Computed values

| formula | system | theory | remark | impurity segregation energy from substitutional solution in bulk ruthenium, energetically most favourable site (negative if bound) [eV] |
|---|---|---|---|---|
| S at the Ru(0001)/Si-terminated 3C-SiC(111) coincidence interface | areal solute density 1/0.76 nm⁻², commensurate 4:3 surface cells, θ = 30°, ε(SiC) = 1.4%, 1.4% | RPBE | not checked against measurements; an idealized interface, with no sites tried inside the SiC | -1.17 |
| Pt at the Σ7 (21-30)[0001] symmetric tilt grain boundary in hcp Ru | one solute atom per 0.61 nm² | PBEsol | the same calculation in r2SCAN missed its lab check | -0.46 |